ordered AlP₀.₅Sb₀.₅ (#160)
functional: r²SCAN+D3(BJ)
mean atomic volume: 24 Å³/atom

ordered Sn₀.₂₅Si₀.₂₅Ge₀.₅ (#25)
functional: SevenNet-l3i5 (machine-learned potential)
mixing enthalpy with respect to Pmma SnGe and Pmma SiGe: 48.91 meV per atom